Computed values

* Au1 P1 Sr1 (#198): PBEsol directional harmonic mean hole mass ⟨1/m_h*⟩⁻¹ 0.615 m_e, VRH shear modulus G 20.48 GPa, isotropic Young's modulus in the Voigt–Reuss–Hill (VRH) scheme 55.38 GPa, c11 80.95 GPa, c12 53.19 GPa
* HgP2 (Pna21): PBEsol directional harmonic mean hole mass ⟨1/m_h*⟩⁻¹ 0.422 m_e, VRH shear modulus G 32.51 GPa, isotropic Young's modulus in the Voigt–Reuss–Hill (VRH) scheme 83.74 GPa, Voigt-Reuss-Hill Poisson ratio ν_VRH 0.288, longitudinal acoustic velocity (polycrystalline average) 4.116 km/s
* Al8 As8 Ga1 In1 Sb2 (#6): LAK directional harmonic mean hole mass ⟨1/m_h*⟩⁻¹ 0.280 m_e, mixing energy relative to InAl4As4Sb and GaAl4As4Sb in the R3m structure -0.873 meV/atom
* thiodithiazyl dichloride (#4): LDA directional harmonic mean hole mass ⟨1/m_h*⟩⁻¹ 2.135 m_e
* Be2 Se1 Te1 (#122): vdW-DF-cx directional harmonic mean hole mass ⟨1/m_h*⟩⁻¹ 0.408 m_e
* Ga3 In1 S1 Se3 (#6), freestanding sheet, 2-layer stack: HSE06+D3 (remark: doubtful) directional harmonic mean hole mass ⟨1/m_h*⟩⁻¹ 3.467 m_e
* Hg2 In3 Li3 S2 Se6 (#1): HISS directional harmonic mean hole mass ⟨1/m_h*⟩⁻¹ 0.480 m_e, mixing energy relative to Li3Hg2In3Se8 and Li3Hg2In3S8 in the P-4 structure 2.396 meV/atom
* Ga2S3 (Cmc21): rVV10 directional harmonic mean hole mass ⟨1/m_h*⟩⁻¹ 0.763 m_e
* In4 S1 Sb4 Se3 (#8): rev-vdW-DF2 directional harmonic mean hole mass ⟨1/m_h*⟩⁻¹ 0.548 m_e, mixing energy relative to InSbSe and InSbS in the Pm structure -0.762 meV/atom
* S1 Se1 Sn1 (#12), freestanding sheet, 1 monolayer: r²SCAN+D3(BJ)-ATM directional harmonic mean hole mass ⟨1/m_h*⟩⁻¹ 0.414 m_e
* Hf2 S4 Se2 Zr1 (#8), freestanding sheet, 2-layer stack: r²SCAN+rVV10 directional harmonic mean hole mass ⟨1/m_h*⟩⁻¹ 0.239 m_e
* Bi1 Cu1 P2 Se6 (#148): rev-vdW-DF2 directional harmonic mean hole mass ⟨1/m_h*⟩⁻¹ 0.896 m_e